Simulation summary

Formula  System  Method  Remark  Result
acetylacetonate release Zn(C2H5)(acac)* → Zn(C2H5)* + acac* on rhodium (111)  acac: acetylacetonate  rev-vdW-DF2  this method missed its lab check  forward activation barrier from the adsorbed reactant 0.15 eV; transition-state energy referenced to the vapor-phase reactant -2.21 eV
surface reaction AlF2* → AlF* + F* on the Al-terminated γ-TiAl(110) surface  -  r²SCAN+rVV10//rev-vdW-DF2  the same calculation in rev-vdW-DF2 missed its lab check; the slab's lower magnetic state isn't used  forward activation barrier from the adsorbed reactant 0.72 eV
surface reaction C2H5_ads → C2H4_ads + H_ads on NiAl(110), Al/Ni termination  -  optB88-vdW//rev-vdW-DF2  the same calculation in rev-vdW-DF2 missed its lab check  forward activation barrier from the adsorbed reactant 0.94 eV
reaction cyclo[C(CH2CH3)CH(O)CHCHCHCH]* → PhEt* + O* on Ru(10-15)  PhEt: ethylbenzene  RPBE//rev-vdW-DF2  -  forward activation barrier from the adsorbed reactant 0.09 eV
Ir(211) surface reaction CpH_ads → Cp_ads + H_ads  -  r²SCAN+rVV10//rev-vdW-DF2  the same calculation in rev-vdW-DF2 missed its lab check  forward activation barrier from the adsorbed reactant 0.69 eV; transition-state energy referenced to the vapor-phase reactant -3.07 eV
Al(CH2CHCH2)(CH3)2* fragmentation step giving Al(CH2CHCH2)(CH3)* + CH3* on an IrAl(110) slab with an Al/Ir mixed termination  -  RPBE//rev-vdW-DF2  close to its periodic image, so may depend on the cell's size  forward activation barrier from the adsorbed reactant 0.42 eV; transition-state energy referenced to the vapor-phase reactant -0.89 eV
surface reaction Ta(CH3)2Cl2_ads → Ta(CH3)Cl2_ads + CH3_ads on Al3Ta(110), Al termination  -  optB88-vdW//rev-vdW-DF2  the same calculation in rev-vdW-DF2 missed its lab check  forward activation barrier from the adsorbed reactant 0.53 eV
surface reaction CH2CHCCH_ads → CH2CHCC_ads + H_ads on CoAl(110), Al/Co termination  -  rev-vdW-DF2  this method missed its lab check  forward activation barrier from the adsorbed reactant 0.92 eV; transition-state energy referenced to the vapor-phase reactant -2.21 eV